short-circuited TiN(111)/Al0.67Sc0.33N(0001)/TiN(111) capacitor with a wurtzite film and Ti-terminated electrodes, 8 cation planes thick, ordered alloy with zigzag chains of the rarer cation, rock-salt TiN strained to fit the film, single domain, with 1/3 F added for each outermost cation at its top interface | PBEsol with a finer k-mesh on r²SCAN+rVV10 geometries (remark: not checked against measurements; the electrode is strained by up to 5.6%; an interface reacted) | [E(P↑) − E(P↓)]/A -0.46 J/m2
orthorhombic (Pca2_1) Hf0.5Zr0.5O2(001) ferroelectric capacitor with Ta-terminated TaN(111) electrodes at zero bias, 8 cation planes thick, ordered alloy, rock-salt TaN strained to fit the film, abrupt single-domain model, polarization counted from cubic fluorite, with 1/2 O removed and 1/2 N added for each outermost cation at its top interface | RPBE on r²SCAN+rVV10 geometries (remark: not checked against measurements; an electrode reconstructed) | [E(P↑) − E(P↓)]/A 0.78 J/m2